crystal  method  shortest nearest-neighbour distance across the interface [Å]  interface dipole [eV]
Fm-3m TiN(100) on C2/c Y2GeO5(10-1)  r²SCAN+rVV10  2.10  -0.441